Compound	Symmetry	System	Functional	Remark	Result
Si(100)-(2×1):Cl with one Cl on each dimer atom	-	etch step (*Ge)2(*GeCl)SiCl + HCl(g) → (*Ge)2SiCl2 + *GeHCl (HCl breaking the Si-Ge dimer bond; Ge in place of three of the site's Si neighbours), 1.18 nm² cell	transition-state theory on RPBE//r²SCAN+rVV10	r2SCAN+rVV10 missed its lab check on barriers	log10 of the rate per vacant site in s⁻¹ for barrier crossing from the gas phase, 1 Torr and 25 °C -36.3; log10 of the rate per vacant site in s⁻¹ for barrier crossing from the gas phase, 1 Torr and 250 °C -19.6; log10 of the rate per vacant site in s⁻¹ for barrier crossing from the gas phase, 1 Torr and 600 °C -10.6
clean TiN(100) surface	-	dichlorodimethylsilane adsorbed, 1.16 nm² cell	transition-state theory on r²SCAN+rVV10	not checked against measurements	Arrhenius E_des for intact molecular desorption at 250 °C 1.50 eV; log10(ν_des / s⁻¹) for desorption of the intact molecule at 250 °C 17.9; log10 k_des (k_des in s⁻¹) for desorption of the intact molecule at 150 °C 0.0; log10 k_des (k_des in s⁻¹) for desorption of the intact molecule at 250 °C 3.4; log10 k_des (k_des in s⁻¹) for desorption of the intact molecule at 350 °C 5.7; log10 k_des (k_des in s⁻¹) for desorption of the intact molecule at 450 °C 7.4
amorphous InGaZnO4 of low density (5.53 g/cm³)	-	O atom (bonded to 3 In and 1 Zn; 2.49 Å from the defect) at an O vacancy (charge +2; the missing O was bonded to 3 In and 1 Ga; nearest metals In at 1.7 Å, Ga at 2.5 Å, In at 2.5 Å, In at 2.6 Å and Zn at 3.0 Å)	LAK on r²SCAN geometries	such values missed their lab check; a learned potential made the glass; includes a lasting rearrangement of the glass	¹⁷O C_Q 3.06 MHz
Ru(0001) (clean surface)	-	O atom (in C2H3O; bonded to C, and to Ru of the surface) of reacted MeCHO (split into C2H3O (on Ru) and H (on Ru)), coverage 0.99 per nm²	PBEsol ΔSCF on r²SCAN+rVV10 geometries	not checked against measurements; other products may be lower	core-level O 1s binding-energy shift (relative to O bonded to C in gaseous MeCHO, after adding the adsorbate-free surface's work function) -2.37 eV
quartz (silica)	P3₂21	C_O, net spin 1 μB at charge -1 and 0 μB at charge -2	DFT-HSE06	one vibration describes it poorly; such barriers missed their lab check, and real ones can be far lower	classical thermal barrier for electron capture from the 1D configuration-coordinate model, starting charge state -1 0.03 eV; Marcus activation energy for electron capture by the defect in charge state -1 0.00 eV; Marcus hole-capture barrier, q = -2 1.59 eV
Si0.5Ge0.5(100)-(2×1), with one F on each dimer atom	-	etch step (*Ge)(*GeF)(*Si)SiF → the surface without it + SiF2(g) (SiF2 leaving, with its neighbour's F), at a site where one Si atom starts bonded to F at 1.59, Si at 2.36, Ge at 2.39, Ge at 2.47 Å, 1.22 nm² cell	HSE06-D3(BJ)//r²SCAN+rVV10	r2SCAN+rVV10 missed its lab check on barriers; for the first to leave a perfect terrace; one random arrangement of the alloy; other bonds change too; the products lie above the transition state; the saddle covers only part of the step; the saddle may be that of another motion	overall barrier height with desorption, max(E_j − E_i) for state j after state i 3.36 eV
oxygen vacancy in amorphous In–Ga–Zn–O (In:Ga:Zn = 4:2:3)	-	-	DD-PBE0	a learned potential made the glass; not checked against measurements	inter-sample standard deviation of the +2/0 thermodynamic charge transition level, between the lowest-energy sites of each charge state 0.10 eV
amorphous Si₃N₄ film surface with NH₂ and NH site densities of 4.3 and 4.3 nm⁻², respectively	-	reaction Mo(CO)6 → MoC6O6(NH2)* (in which the surface's Si-N bond parts, with what it took from the surface in brackets) at a full inhibitor layer of HCOOH (bound by HCOOH + NH2* → CHO2* + NH3; 4.3 per nm²), less one molecule per cell,, 1.16 nm² cell	rev-vdW-DF2//r²SCAN+rVV10	not checked against measurements; an unconfirmed saddle; its edge-sharing tetrahedra may be unusually reactive; one patch of a glass that a learned potential made; the slab has a lower form	E_TS relative to the separated reactants 0.79 eV; activation barrier relative to the adsorbed state 1.33 eV; shift of the transition-state energy by the inhibitor, inhibited less uninhibited surface, each at its best site -0.25 eV